{"compound": "Co3Al4", "space_group": "Cm, #8", "method": "PET-OMat-S (machine-learned potential)", "bulk modulus B [GPa]": 117}